First-principles data

Th3Co3Sn2Pb in Amm2 | PET-OMat-S (machine-learned potential) | G_Hill 45.36 GPa | Young's modulus E in the Hill approximation 118.9 GPa | highest Γ-point phonon frequency of the simulation cell 205.2 cm^-1 | mixing enthalpy with respect to P-62m ThCoSn and P-62m ThCoPb -3.104 meV atom⁻¹ | VRH Poisson's ratio 0.310 | longitudinal wave speed c_L in a polycrystal 3.830 km/s
Mg2CdZn2S5 in R3m | PET-OMat-S (machine-learned potential) | G_Hill 22.60 GPa | Young's modulus E in the Hill approximation 60.05 GPa | single-crystal elastic constant C11 89.34 GPa | single-crystal elastic constant C12 45.13 GPa | single-crystal elastic constant C13 37.86 GPa | single-crystal elastic constant C33 105.2 GPa